Calculated properties

1. NaBi2TaO6 (R3), -1.5% biaxial strain in the (10-10) plane: AM05 strain energy 2.019 meV atom⁻¹, ⟨σ∥⟩ (tension positive) -1.523 GPa
2. Be3 Mg1 Se1 Te3 (R3m), -1.6% [0001] uniaxial strain: GFN1-xTB (tight binding) strain energy 2.831 meV atom⁻¹, σ (uniaxial, tension positive) -2.611 GPa
3. Al3 Cu1 Nb1 Ta1 (R3m), +2% [11̄00] uniaxial strain: r²SCAN strain energy 5.519 meV atom⁻¹, σ (uniaxial, tension positive) 5.791 GPa
4. Br4 Ge1 K2 (C2/m), biaxially strained by -1% in the (001) plane: PBEsol strain energy 0.601 meV atom⁻¹, ⟨σ∥⟩ (tension positive) -0.320 GPa
5. KNaNb₂O₆ (KNN) (Pm), biaxially strained by -0.75% in the (001) plane: r²SCAN strain energy 0.934 meV atom⁻¹, ⟨σ∥⟩ (tension positive) -1.550 GPa
6. MgCdZnO3 (P-3m1), -3% uniaxial strain along [0001]: PBEsol strain energy 6.578 meV atom⁻¹, σ (uniaxial, tension positive) -6.470 GPa
7. TmBi2O4Br (P4/mmm), -0.75% biaxial strain in the (001) plane: PBEsol+U strain energy 1.242 meV atom⁻¹, ⟨σ∥⟩ (tension positive) -1.763 GPa
8. chalcopyrite silver aluminium sulfide, -1% [001] uniaxial strain: PBEsol strain energy 0.231 meV atom⁻¹, σ (uniaxial, tension positive) -0.354 GPa